DFT results

Calculations on NiCuAl3 (P3m1) with PBE (remark: without LO-TO splitting) yield a highest Γ-point phonon frequency of 373 cm-1.
With PET-OMat-S (machine-learned potential), we obtain for the (001) surface of CoB (Pnma) (7.8 Å film) an E_surf of 2.9 J m-2.
Calculations on a sheet of TiSSe with PBEsol yield a work function φ of 5.5 eV.
With PW91, we obtain for MgBe5B4O12 (#10) (remark: doubtful: it includes the strain energy of another functional's geometry) a mixing enthalpy with respect to Pnnm Mg3B2O6 and Pnnm Be3B2O6 of 51.79 meV atom⁻¹.
With r²SCAN, we obtain for Hf3Zr3N4O6 (Cm) an a-axis length of 10.53 Å, a unit-cell edge length b of 4.045 Å and a unit-cell edge length c of 10.60 Å.
Calculations on the neutral tungsten vacancy in WTaS3Se (#156) (24-atom simulation cell, with respect to the elemental phases) with PBE (remark: doubtful: it includes the strain energy of another functional's geometry) yield a defect formation energy of 4.9 eV.
Calculations on a neutral carbon-on-silicon antisite (site 5 of 5) in Si5C3Ge2 (#160) (30-atom simulation cell, with respect to the elemental phases) with revPBE (remark: doubtful: it includes the strain energy of another functional's geometry) yield a defect formation energy of 3.4 eV.
With GLLB-SC, we obtain for Sn3Se2S4 (#2) an average electron effective mass of 0.41 m0.
With r²SCAN, we obtain for a neutral La vacancy in La2BiO2 (I4/mmm) (25-atom cell) a density of states within about 0.4 eV of the Fermi energy of 0.216 states/eV per atom.
Calculations on In2Ga2As3N (Pm) with PBEsol yield a volume per atom of 22 Å³/atom.
Calculations on a (11-20)-cut slab of nickel monoaluminide (approximately 8 Å thick, {110} in cubic notation, with indium replacing the outermost aluminum) with r²SCAN yield a density of states within about 0.2 eV of the Fermi energy of 0.682 states/eV per atom.
Calculations on the (111) surface of fluorite-type CoSi2 (Fm-3m) (12.4 Å film) with r²SCAN yield a work function φ of 5.2 eV. Experiment gives CoSi2 (Fm-3m) a work function of 4.4 eV.
Calculations on a (001)-oriented surface of diamond cubic tin (16.3 Å layer with hydrogen surface passivation) with PBE (remark: doubtful) yield a work function φ of 4.5 eV.
With LDA, we obtain for dicobalt carbide (#58) an E_form of 0.0 eV/atom. In experiments on Co2C (Pnnm), the formation enthalpy is 16.8 kJ/mol (298 K).
With HSE06@PBE, we obtain for the (010) surface of AlBN2 (Cm) (6.7 Å film) a calculated minimum vertical band gap of 3.170 eV.
Calculations on a bismuth-for-zirconium substitution in ZrGe2SiO8 (#12) (on 1 of 4 sublattice sites) with PBE0@PBE (remark: doubtful) yield a calculated widest DOS gap near the Fermi level E_F of 1.733 eV.
With PBE+D3(BJ), we obtain for Te substituting for S (site 3 of 3) in Sn2S3Se (P3m1) (1 in 12) an a-axis length of 3.735 Å, a unit-cell edge length c of 11.81 Å, a mean distance between the dopant and its 3 nearest neighbours of 2.864 Å and a ΔV/V (per-atom volumes) of 2.457 %.
Calculations on SrMgAlTaO6 (#216) with PBE yield a maximum phonon frequency at Γ (simulation cell) of 879.9 cm-1.
Calculations on a 2D form of arsenic trisulfide (#2) (1-layer-thick film) with PET-OMAD-S+D3(BJ) (machine-learned potential) yield an E_form of 0.0 eV/atom.
Calculations on a (10-10)-cut slab of nickel (~9 Å thick) with PBE yield an a-axis length of 2.482 Å, a unit-cell edge length b of 4.087 Å, an average distance from each atom to its closest neighbor of 2.436 Å and a thickness excluding van der Waals radii of 6.931 Å.
With r²SCAN+D3(BJ)-ATM, we obtain for NaCl-type lithium hydride a total (electronic + ionic) dielectric constant of 13. Experiment gives LiH (Fm-3m) a static permittivity of 12.9 (table mostly at 300 K).
Calculations on a (100)-oriented surface of FeB-type hafnium monosilicide (film 17.2 angstroms in thickness) with PBE yield a work function φ of 2.8 eV.
Calculations on the neutral arsenic vacancy (site 3 of 3) in Al2PAs (#156) (48 atoms/cell) with AM05 (remark: doubtful: the moment doesn't fit the electron count, so bands are partly filled on this k-mesh) yield a net μ_spin per cell of 0.778 μ_B and a largest local spin magnetic moment μ_spin of 0.055 μ_B.
Calculations on the (001) surface of Ru2Rh (C2/c) (10.6 Å film) with r²SCAN yield a density of states within about 0.2 eV of the Fermi energy of 1.153 states/eV per atom.